HSE06 run on ordered Hf0.5Zr0.5O2 [Pc, No. 7], substitutional strontium impurity at the hafnium site paired with the oxygen vacancy, polar orthorhombic phase, Hf and Zr in alternate (001) planes, charge -1, spin 1/2, on the O site with 2 Hf and 1 Zr at a mean 2.11 Å, about C1 symmetry, nucleus: Zr with 6 O at 2.03 to 2.24 Å, with the most spin (remark: the isotropic part lacks core polarization) finished: ⁹¹Zr anisotropic hyperfine coupling constant b (A∥ = a + 2b) = -14.9 MHz
PBEsol on HSE06 geometries run on baddeleyite (O2Zr), substitutional nitrogen impurity at the oxygen site paired with interstitial fluorine, charge -1, spin 1/2, on the O site with 3 Zr at a mean 2.09 Å, about C1 symmetry, nucleus: Zr with 7 O at 2.05 to 2.29 Å, 4.4 Å from the atom with the most spin (remark: this charge is never the stable one; the isotropic part lacks core polarization) finished: ⁹¹Zr anisotropic hyperfine coupling constant b (A∥ = a + 2b) = -1.69 MHz